Calculated properties

Within RPBE//rev-vdW-DF2, Ru(C₂H₅)(CO)₂ adsorbed on the Ru(0001) surface (remark: the same calculation in rev-vdW-DF2 missed its lab check) is found to have a formation energy (against Ru(s), CH4(g), H2O(g) and H2(g)) of 4.96 eV.

Within r2SCAN+rVV10, rock salt-type AlN:B (8.33% of cations) (stress-free, one quasi-random Al44B4N48 cell) (remark: this method missed its lab check) is found to have an energy relative to the wurtzite phase of 377.7 meV per formula unit.

Within PBEsol, h-BN-like Al₀.₇₅Sc₀.₂₅N with 8.33% La substitution on the cation sublattice, layers constrained to be planar (clamped to the wurtzite phase's (0001) plane at +2% biaxial strain, one quasi-random Al32Sc12La4N48 cell) (remark: not checked against measurements) is found to have a lattice constant a of 3.363 Å and a lattice constant c of 4.542 Å.

Within transition-state theory on HSE06-D3(BJ)//r2SCAN+rVV10, the reaction MoCl5 → MoCl4* + Cl* at a full inhibitor layer of (dimethylamino)trimethylsilane (bound by SiMe3(NMe2) + H* → SiC3H9* + C2H7N; 3.9 per nm²), less one molecule per cell, on amorphous Ta₂O₅ with 4.7×10¹⁴ OH/cm² (1.27 nm² cell, gas at 10 Pa) (remark: not checked against measurements; a higher saddle may lie on the way; a product has no bond to the surface, and might desorb; an unconfirmed saddle; one patch of a glass that a learned potential made; the product can fall back, so it assumes a further step that takes 1 s; the slab has a lower form; with estimated vibrations) is found to have a log10 of the net rate per site in s⁻¹, ignoring competing reactions (250 °C) of -1.5, a log10 of the net rate per site in s⁻¹, ignoring competing reactions (400 °C) of -4.0 and a log10 of the net rate per site in s⁻¹, ignoring competing reactions (550 °C) of -5.6.